At the r2SCAN+rVV10 level, a polar o-phase (Pca21) HfO2 (001) film with 6 layers of metal ions and vacuum on both sides (1 by 2 cell, polar axis c, positive face gains 1 F⁻ and negative face has as many O swapped out for F per 52 Å² cell) (remark: not checked against measurements) shows a polar displacement in the middle of the film as a fraction of the bulk value, along the bulk displacement direction of 56 %, a magnitude of the in-plane cation–anion polar displacement at the film center of 0.062 Å and a cation off-centring towards the positive face, measured relative to the anions at the film centre of 0.162 Å.